a substrate-free Hf0.5Zr0.5O2 film with a thickness of 8 cation layers, cut parallel to the (101) plane of the polar Pca21 crystal (polar axis c, Hf and Zr in alternate planes, at -3% biaxial strain, with 1 × (OH⁻ added on the positive face and H⁺ added on the negative face) per 35 Å² cell) was studied in r²SCAN+rVV10 (remark: not checked against measurements), where its effective coordination number in cation layer 1, counted from the positively polarized surface equals 5.2, its effective coordination number in cation layer 2, counted from the positively polarized surface equals 6.8, its effective coordination number in cation layer 3, counted from the positively polarized surface equals 6.8, its effective coordination number in cation layer 4, counted from the positively polarized surface equals 6.7, its effective coordination number in cation layer 5, counted from the positively polarized surface equals 6.7 and its effective coordination number in cation layer 6, counted from the positively polarized surface equals 6.8.
a substrate-free ZrO2 film with a thickness of 6 cation layers, cut parallel to the (100) plane of the polar Pca21 crystal (polar axis [001], H2O-covered surfaces (3 H2O/26 Å² each)) was studied in r²SCAN+rVV10 (remark: not checked against measurements; some molecules are loosely bound and turn easily; sensitive to the arrangement of H), where its effective coordination number (ECoN) of cation layer 1 from the higher-vacuum-level surface equals 6.8, its effective coordination number (ECoN) of cation layer 2 from the higher-vacuum-level surface equals 6.8, its effective coordination number (ECoN) of cation layer 3 from the higher-vacuum-level surface equals 6.8, its effective coordination number (ECoN) of cation layer 4 from the higher-vacuum-level surface equals 6.8, its effective coordination number (ECoN) of cation layer 5 from the higher-vacuum-level surface equals 6.8 and its effective coordination number (ECoN) of cation layer 6 from the higher-vacuum-level surface equals 6.8.
a free-standing (110) film of 10 cation layers cut from zinc blende (F-43m) ZnO (indexed on a 4.5 × 4.5 × 4.5 Å cell, bare) was studied in r²SCAN+rVV10 (remark: not checked against measurements), where its cation layer 1 effective coordination number (layers numbered from the surface, mean of top and bottom) equals 2.9, its cation layer 2 effective coordination number (layers numbered from the surface, mean of top and bottom) equals 4.0, its cation layer 3 effective coordination number (layers numbered from the surface, mean of top and bottom) equals 4.0, its cation layer 4 effective coordination number (layers numbered from the surface, mean of top and bottom) equals 4.0 and its cation layer 5 effective coordination number (layers numbered from the surface, mean of top and bottom) equals 4.0.
a free-standing (001) film of 6 cation layers cut from tetragonal (P42/nmc) HfO2 (indexed on a 3.6 × 3.6 × 5.2 Å cell, with 3 H2O taken up on each face per 25 Å² cell) was studied in r²SCAN+rVV10 (remark: not checked against measurements; the film left that phase as it relaxed, and what it became depends on the search; some molecules are loosely bound and turn easily; sensitive to the arrangement of H), where its effective coordination number (ECoN) of cation layer 1 from the higher-vacuum-level surface equals 6.7, its effective coordination number (ECoN) of cation layer 2 from the higher-vacuum-level surface equals 6.7, its effective coordination number (ECoN) of cation layer 3 from the higher-vacuum-level surface equals 6.7, its effective coordination number (ECoN) of cation layer 4 from the higher-vacuum-level surface equals 6.7, its effective coordination number (ECoN) of cation layer 5 from the higher-vacuum-level surface equals 6.7 and its effective coordination number (ECoN) of cation layer 6 from the higher-vacuum-level surface equals 6.7.